DFT results

formula & space group & theory & result & lab value \\
\hline
cubic GaSe & Fm-3m, No. 225 & GGA-PBEsol & formation energy -0.4 eV/atom & GaSe (phase not stated): formation enthalpy = -158.99 kJ/mol (298 K) \\
tetragonal Mg$_{2}$TiCu & I4/mmm, No. 139 & GGA-PBEsol & volume 17 Å³/atom & - \\